First-principles data

Formula & Space group & Case & Theory & Remark & Result & expt. \\
\hline
Au$_3$Cu & Pmmm & (110)-oriented surface, 4.1 Å film & r2SCAN meta-GGA & - & surface formation energy 1.17 J m⁻² & - \\
SnSi$_2$Ge$_3$ & P$\bar{4}$m2 & neutral Si vacancy (V$_{\mathrm{Si}}$) (site 1 of 2), 24-atom cell & r2SCAN meta-GGA & - & average outward displacement of the defect's nearest neighbors -0.046 angstrom; largest host-atom relaxation distance 0.090 angstrom & - \\
MoFeGa & P$\bar{6}$2m & neutral Fe vacancy (V$_{\mathrm{Fe}}$) (next to 2 Fe, 6 Ga and 3 Mo), 27-atom cell, from the pure elements & optPBE-vdW & doubtful: it includes the strain energy of another functional's geometry & defect formation enthalpy ΔH$_f$ 1.06 eV & - \\
monoclinic GeO$_2$ & P2$_1$/c & (001)-oriented surface, 9.6 Å film & HISS & - & calculated bandgap 5.08 eV & bulk GeO2 (rutile, P42/mnm): band gap 4.68 eV \\
theta-TaN & P$\bar{6}$m2 & (11$\bar{2}$0)-oriented surface, 4.4 Å film & r2SCAN meta-GGA & - & average nearest-neighbor distance 2.112 angstrom; height difference between the highest and lowest nuclei in the film 2.792 angstrom; shortest interatomic distance 2.067 angstrom & - \\
LaRuIrP2 & I-4m2 & - & HSE06 hybrid DFT & - & calculated bandgap 0.00 eV & - \\
Cu$_2$K$_3$RbAs$_2$ & Pm & Ag$_\text{Cu}$, 1 in 8 & DFT-LDA & doubtful: it includes the strain energy of another functional's geometry & ΔE$_{sub}$ -0.22 eV & - \\
SrAu$_2$SiSe$_4$ & I222 & (100)-oriented surface, 13.1 Å film & HISS & - & calculated min. direct gap 2.910 eV & - \\
Sc$_3$Ta$_2$NbC$_6$ & C2/m & (010)-oriented surface, 14.3 Å film & HSE06 hybrid DFT & - & DOS within ~0.2 eV of E$_F$ 0.166 states/eV per atom & - \\
Zr$_2$MnCu & P4/mmm & (110)-oriented surface, 9.0 Å film & HSE06 hybrid DFT & - & calculated bandgap 0.00 eV & - \\
BaRu$_2$As$_2$ & - & (101) surface slab, about 8 Å thick (on the ordered crystal's own axes), with Bi for the outermost As & DFT (PBEsol) & - & electron work function 4.18 eV & - \\
alpha-Ga$_2$O$_3$ & - & Ga-site Cr (Cr$_{\mathrm{Ga}}$), 1 in 16 & r2SCANh & - & calculated largest gap near E$_F$ 3.806 eV; calculated HOMO-LUMO energy gap ΔE$_{HL}$ 3.806 eV; total spin moment m$_s$ of the cell 3 Bohr magnetons; maximum site-projected spin moment 2.878 Bohr magnetons & undoped Ga2O3 (α, corundum, R-3c): band gap 5.1 eV \\